DFT results

ZnSe(100) surface (space group P42/mnm), thickness t = 10.3 Å; HSE06; electron affinity: 3.49 eV [expt.: ZnSe (cubic, F-43m): electron affinity = 4.09 eV]
Ta3Nb4Co6 (space group R-3m); r2SCAN; bulk modulus: 234 GPa
Ba2P7Br (space group P21/m), neutral P vacancy (site 3 of 5), 40-atom cell; vdW-DF2; net spin moment of the cell: 1 μB; largest spin moment on one atom: 0.197 μB
SrY2S3(11-20) surface (space group P-3m1), thickness t = 7.9 Å; r2SCAN; surface energy: 1.08 J/m²